Computed values

FeCuC5N6O [I4mm], -1.2% biaxial strain in the (001) plane; HSE06 (remark: doubtful: two programs disagree under PBEsol); minimum first-shell coordination distance d_min of N 1.112 Å